First-principles data

When a neutral Al atom on Ga's site in clean GaSb (110) (1.58 nm² simulation cell) is calculated with r2SCAN+rVV10 (remark: this method missed its lab check), the E_seg(6→surface), negative = favourable is 0.15 eV, the ΔE_seg(L6→L2), negative for favourable segregation is -0.03 eV, the E_seg(6→3), negative = favourable is 0.01 eV and the E_seg(6→4), negative = favourable is 0.00 eV.
We ran rev-vdW-DF2//r2SCAN+rVV10 on a neutral Be atom on In's site in clean InSb (110) (1.80 nm² simulation cell) (remark: r2SCAN+rVV10 missed its lab check) and found that its E_seg(6→surface), negative = favourable is 0.45 eV, its ΔE_seg(L6→L2), negative for favourable segregation is 0.15 eV, its E_seg(6→3), negative = favourable is 0.00 eV and its E_seg(6→4), negative = favourable is 0.00 eV.